ZnAu2F8 in P21/c
functional: r2SCAN+rVV10
enthalpy of formation: -1.59 eV per atom